Calculated properties

Compound; System; Method; Remark; Result
(2×1)-reconstructed Si0.5Ge0.5(100) with each dimer atom capped by one H; reaction Ge-H* + Si2H6 → Ge-SiH2(SiH3)* + H2, simulation cell cross-section 1.22 nm²; r2SCAN+rVV10; one random arrangement of the alloy; "H-H separation at the saddle point (bond formed in the reaction) 0.81 Å; Si–Ge separation at the saddle point for the bond that forms 3.65 Å; dTS(Ge–H) of the bond cleaved in the reaction 2.33 Å; dTS(Si–H) of the bond cleaved in the reaction 2.03 Å; lower limit of the transition-state imaginary frequency 354 cm-1"
α-cristobalite SiO2(101) with 4.9 single silanols per nm²; reaction O-H* + SiH2(NHtBu)2 → O-SiH(NHtBu)2* + H2 (first ligand exchange), 1.63 nm² cell; r2SCAN+rVV10; -; "H-H distance at the transition state (a bond that the reaction forms) 0.96 Å; saddle-point distance R(Si···O) of the bond formed in the reaction 2.04 Å; TS bond length of the scissile O-H bond 1.29 Å; TS bond length of the scissile Si-H bond 1.70 Å; TS imaginary frequency (lower bound) 1021 cm-1"
biaxially strained H-covered Ge(001)-(2×1), ε = −3.0%; reaction H* + H* → H2(g) (recombinative desorption) at neighbouring atoms of two dimers in one row (Ge-H and Ge-H), periodic surface cell, 2.41 nm²; r2SCAN+rVV10; -; "R(H-H) in the transition-state geometry, new bond 0.78 Å; R(Ge-H) in the transition-state geometry, shorter of the two bonds broken 2.43 Å; transition-state interatomic distance of the Ge–H bond broken in the reaction, larger of two values 2.45 Å; lower bound on the TS imaginary frequency 160 cm-1"
Si(100)-(2×1), with one NH2 and one H on each dimer, and every NH2 on the same side of the row; reaction Si-H* + aniline → Si-NHPh* + H2, 1.18 nm² cell; r2SCAN+rVV10; -; "H-H separation at the saddle point (bond formed in the reaction) 1.20 Å; N–Si separation at the saddle point for the bond that forms 1.95 Å; dTS(Si–H) of the bond cleaved in the reaction 1.97 Å; dTS(N–H) of the bond cleaved in the reaction 1.17 Å; lower limit of the transition-state imaginary frequency 1109 cm-1"